Calculations on Pd3Ba8P in R-3m, #166 with r2SCAN meta-GGA yield a lattice parameter along the a axis of 9.312 Å and a c-axis lattice parameter of 22.97 Å. With DFT-LDA, we obtain for a neutral Ta-on-W antisite in TaWMo3N5 in P3m1 (40-atom cell) a near-Fermi-level density of states (DOS, window half-width ≈ 0.4 eV) of 0.455 states/eV per atom. Calculations on a V_O^{0} center (next to 3 Cr and 2 Mg) in MgCr2O4 (magnesium chromite) in Cmcm, #63 (42-site supercell) with r2SCAN meta-GGA (remark: not the ground state) yield a net spin magnetic moment per cell of 36 μ_B and a maximum atom-resolved spin moment of 2.571 μ_B. Calculations on SrAlO3 in Pm-3m with r2SCAN meta-GGA yield a compression modulus of 169 GPa. Calculations on the (10-10) surface of Ca4RhAu3 in R-3m (5.7 Å film) with HSE06 hybrid DFT yield a calculated energy band gap of 0.00 eV. With BLYP, we obtain for a V_Ba^{0} center in GaBa4 in I4/m, #87 (25-atom cell, Ga-rich growth conditions) (remark: doubtful: it includes the strain energy of another functional's geometry) a ΔE_f of 1.08 eV. With DFT-LDA, we obtain for a Se_Ti^{0} center in a sheet of TiZr2Se6 (36-site supercell) a calculated largest spacing between adjacent energy levels near the Fermi level of 0.343 eV and a calculated ε(lowest unoccupied) − ε(highest occupied) of 0.343 eV. Calculations on a Cr_Bi center in Bi2O2Se (bismuth oxyselenide) in I4/mmm, #139 (site fraction 1/10) with DFT (PBEsol) yield a net spin magnetic moment per cell of 3 μ_B. Calculations on a Cu_Pt^{0} center (next to 3 Au, 6 Cu and 3 Pt) in Cu4Au2Pt3 in C2/m, #12 (36 atoms per supercell, pure elements as reference) with r2SCAN+SOC (remark: doubtful: it includes the strain energy of another functional's geometry) yield a ΔE_f of -0.07 eV. With DFT-LDA, we obtain for Al substituting for Si in Y3Si2 in P4/mbm (6.25% Al) a near-Fermi-level density of states (DOS, window half-width ≈ 0.4 eV) of 0.841 states/eV per atom. With PBE0, we obtain for In4Ga2AsSb5 in P3m1 a calculated largest spacing between adjacent energy levels near the Fermi level of 0.731 eV and a calculated ε(lowest unoccupied) − ε(highest occupied) of 0.731 eV. With DFT-LDA, we obtain for WTaC in P-3m1, #164 a near-Fermi-level density of states (DOS, window half-width ≈ 0.4 eV) of 0.351 states/eV per atom. With PET-MAD-S 1.6 (machine-learned potential), we obtain for ScGa5N6 in C2/m, #12 a formation energy from the elements of -0.55 eV atom⁻¹. Calculations on Zn6Se5Te in P31m with r2SCAN meta-GGA yield a volume of 23.6 A^3/atom. With DFT (PBEsol), we obtain for the ZnCaSbH(11-20) surface in R-3m, #166 (8.6 Å thick) an ionisation energy of 4.30 eV. With r2SCAN meta-GGA, we obtain for the SnIn2(001) surface in C2/m, #12 (6.5 Å thick) a near-Fermi-level density of states (DOS, window half-width ≈ 0.2 eV) of 0.334 states/eV per atom.